First-principles data

## In₄Br₃Cl (#8)
r²SCAN results
mean electron mass: 0.26 m_e

## Hf₄Ni₄AlGaSb₂ (#82)
HLE17 results
remark: doubtful: the gap is so narrow that the bands may be inverted
mean electron mass: 0.41 m_e

## SrAlGaPo4 (I222)
r²SCAN results
mean electron mass: 0.22 m_e

## ZrPt2O6 (P-31m)
GGA-PBEsol results
mean electron mass: 0.78 m_e

## K₂GaH₅ (#123)
BLYP results
mean electron mass: 0.42 m_e

## SiTeS (#24)
r²SCAN results
mean electron mass: 0.55 m_e

## ScPO₄ (#13)
LDA results
mean electron mass: 1.21 m_e

## TlNO₃ (#160)
r²SCAN results
remark: doubtful: it relaxed to a cell whose proportions differ from the given one's by over 8%
mean electron mass: 1.47 m_e

## Ga₂TeSe (#6)
MS-B86bl results
mean electron mass: 0.10 m_e

## SnSi₂Ge₃N₈ (#6)
HSEsol+SOC results
mean electron mass: 0.33 m_e

## CuScCl₄ (#82)
r²SCAN results
mean electron mass: 2.35 m_e

## YFI₂ (#194)
r²SCAN+D3(BJ) results
mean electron mass: 0.75 m_e

## CdZnIn4O8 (R3m)
r²SCAN+rVV10 results
mean electron mass: 0.19 m_e

## AgAlSO5 (C2/c)
r²SCAN-L results
mean electron mass: 0.46 m_e

## RbInO2 (R-3m)
BEEF-vdW results
mean electron mass: 0.29 m_e

## Cs₃RbNa₄Se₂Te₂ (#107)
GGA-PBEsol results
mean electron mass: 0.23 m_e

## CdMgSeTe (#24)
r²SCAN+D3(BJ)-ATM results
mean electron mass: 0.18 m_e

## KRbH₂F₄ (#97)
mBEEF results
mean electron mass: 0.58 m_e

## YInSi₂O₇ (#5)
GGA-PBEsol results
mean electron mass: 0.46 m_e

## Pb₃CdSe₄ (#12)
GGA-PBEsol results
remark: doubtful
mean electron mass: 0.18 m_e

## Be₂Mg₃Se₅ (#160)
rev-vdW-DF2 results
mean electron mass: 0.20 m_e

## Na₂LaBiTe₂S₂ (#10)
HSE06 results
mean electron mass: 0.24 m_e

## Li₂AlBSe₄ (#82)
rVV10+U results
mean electron mass: 0.43 m_e

## Au₄SnSiS₆ (#8)
HISS results
remark: doubtful: it relaxed to a cell whose proportions differ from the given one's by over 8%
mean electron mass: 0.88 m_e